Calculated properties

crystal  symmetry  theory  theoretical energy gap [eV]  experiment
rhombohedral InAlO3  R-3, no. 148  r²SCAN  3.34  -
monoclinic Li4Ca3Si2N6  C2/m, no. 12  HSE06  3.54  -
Ba2ZrNbO6  R-3  HSE06  1.74  -
cubic K3LuF6  Ia-3, no. 206  HSE06  7.96  -
CsAgTe  C2/m  HSE06  1.57  -
SrLu2O4  Cmcm  HSE06  4.70  -
rhombohedral C60 polymer (carbon)  -  HSE06  1.32  C (diamond): band gap = 5.47 eV (near room temperature)
tetragonal LiZn2GaO4  I-4, no. 82  DD-r2SCANH with spin-orbit coupling  4.88  -
hexagonal lithium borocarbide  P-6m2, no. 187  r²SCAN  0.00  -
RuIr3  P63/mmc  r²SCAN  0.00  -
triclinic Y7Cu16AuO32  P1, no. 1  HSE06  1.51  -
CaHf2GeO7  Cmcm  r²SCAN  4.94  -
trigonal gallium(III) sulfide  P-3c1, no. 165  r2SCAN+rVV10  2.81  Ga2S3 (Cc): band gap = 2.8 eV
tetragonal Zn3TeS2  I-4m2, no. 119  HSE06  2.12  -
hexagonal RaGa4O7  P63/m, no. 176  HSE06  4.69  -
tetragonal Y11Al2Ge8  I4/mmm, no. 139  HSE06  0.00  -
Cs2GeSe3  C2/m  HSE06  2.67  -
monoclinic MnTa15O41  C2, no. 5  HSE06  0.35  -
orthorhombic CdIBr  Pmmn, no. 59  HSE06  2.90  -
orthorhombic K2BeH4  Pnma, no. 62  HSE06  5.92  -
trigonal Al38VN39  P31m, no. 157  HSE06  2.37  -
CsTa2O5F  I-4m2  r²SCAN  4.11  -
rhombohedral NiSnP2S6  R3, no. 146  HSE06  1.45  -
trigonal SrLuGa3S7  P31c, no. 159  HSE06  3.37  -
rhombohedral Ni4Be3Si  R-3m, no. 166  r²SCAN  0.00  -
monoclinic Ba3(O2)7  C2/m, no. 12  r2SCAN+rVV10  0.00  -
tetragonal Cs2SiAs2  P42/mcm, no. 132  HSE06  1.55  -
MoS3  P21/m  HSE06  0.00  -
trigonal Zr11Rh4B25  P-3m1, no. 164  r²SCAN  0.00  -
orthorhombic thallium tungstate  P212121, no. 19  HSE06  4.18  -
triclinic Sr16UTa6TcO24N8  P1, no. 1  HSE06  1.70  -
orthorhombic K3Cu2GeP3  Cmcm, no. 63  r²SCAN  0.00  -